SevenNet-0 (machine-learned potential) run on orthorhombic PtSi (Pnma, orthorhombic), under biaxial strain of +2% in the (001) plane finished: strain energy = 3.509 meV/atom, average in-plane normal stress (+ tensile, − compressive) = 1.538 GPa